According to DFT-r2SCAN, the (110) surface of SrCaO2 (P4/mmm) has a γ_surf of 0.61 J m⁻².
According to r²SCAN+U, Li2Mo(PO4)2 (P-3) (remark: the magnetic order is undecided) has a magnetic moment per atom of 0.15 Bohr magnetons per atom.